First-principles data

optB86b-vdW run on monoclinic Ag2CO3 (No. 15) finished: magnetic moment = 0.0 μB per atom
r2SCAN+rVV10 run on MgTeO3 (R3c) finished: magnetic moment = 0.0 μB per atom
DFT (r2SCAN) run on hexagonal ScAgGe (No. 189) finished: magnetic moment = 0.0 μB per atom
r2SCAN+rVV10 run on Li5NS (P4/mmm) finished: magnetic moment = 0.0 μB per atom
r2SCAN+U run on tetragonal Tl2MnF6 (No. 131) finished: magnetic moment = 0.0 μB per atom
DFT (r2SCAN) run on hexagonal NaNb2O4 (No. 187) finished: magnetic moment = 0.0 μB per atom
r2SCANh run on cubic Li5Cu3S4 (No. 215) finished: magnetic moment = 0.0 μB per atom
DFT (PBEsol) run on orthorhombic Ta2WMo3P2 (No. 42) finished: magnetic moment = 0.0 μB per atom
DFT (r2SCAN) run on double perovskite Ba2CoReO6 finished: magnetic moment = 0.0 μB per atom
DFT (PBE) run on monoclinic Fe4Rh5Sb (No. 12) finished: magnetic moment = 0.0 μB per atom
DFT (r2SCAN) run on SrAc2S4 (Cmcm) finished: magnetic moment = 0.0 μB per atom
DFT (PBEsol) run on orthorhombic VCrAs2 (No. 31) finished: magnetic moment = 0.0 μB per atom